SnSiO4 [Pnc2] by PBE+D3(BJ) (remark: doubtful: it includes the strain energy of another functional's geometry) → excess enthalpy over a mechanical mixture of Pbcn SnO2 and Pbcn SiO2 100.3 meV/atom
TiNiGe2 [Pmn21] by r2SCAN meta-GGA → mean atomic volume 14.7 Å³/atom
rhombohedral MgSnN2 [R3m, no. 160], (11-20) slab, 6.8 Å film by DFT-LDA → ionization potential 5.35 eV
body-centered cubic Mo, (110) slab, 15.5 Å film by MACE-MPA-0 (machine-learned potential) → γ_surf 2.76 J m⁻²; vs experiment: Mo (Im-3m): mean surface energy 1.96 J/m² (solid-vapor, at the melting point)